InAl2As3(1 0 0) surface (I-4m2, tetragonal), slab thickness = 8.2 Å by SCAN -> IP 5.37 eV
GaAlO3(0001) surface (R-3, rhombohedral), slab thickness = 17.9 Å by PBE0@PBE -> IP 8.22 eV